DFT results

1. SnZnCuCrVMg in Cmcm, no. 63: DFT (r2SCAN) formation energy -0.01 eV per atom
2. AlWCa2 in Pmma, no. 51: DFT (r2SCAN) density 4.14 g/cm³, energy above competing phases 78 meV/atom, cohesive energy 4.01 eV/atom, states at Fermi level 0.80 per eV per atom
3. CoMnSi2 in P21, no. 4: DFT (r2SCAN) formation energy -0.36 eV per atom
4. Hf5B2 in C2/m, no. 12: DFT (r2SCAN) formation energy -0.45 eV per atom
5. CaSi10N14(10-11) slab in P3m1, no. 156: DFT (r2SCAN) (remark: may be polar) surface energy 1.99 J/m²
6. V2La2Ge3 in Cmcm, no. 63: DFT (r2SCAN) density 6.45 g/cm³, energy above competing phases 133 meV/atom, cohesive energy 4.70 eV/atom, states at Fermi level 0.45 per eV per atom
7. W7Ge3 in P4/mmm, no. 123: DFT (r2SCAN) density 15.23 g/cm³, energy above competing phases 220 meV/atom, cohesive energy 6.52 eV/atom, states at Fermi level 0.46 per eV per atom
8. MnRhO2(SeO3) in Pna21: r2SCAN+U+rVV10 volume 10.8 Å³ per atom